Computed values

| Compound | Case | Functional | Remark | Trap level Et − Ev (0/1-) [eV] | Trap depth Ec − Et (0/1-) [eV] |
|---|---|---|---|---|---|
| α-GaN | beryllium–vacancy defect pair (Be(Ga)–v(Ga)) | HSE | Be_Ga–v_Ga(0) can rearrange into a lower defect; Be_Ga–v_Ga can rearrange into a lower defect | 1.06 | 2.14 |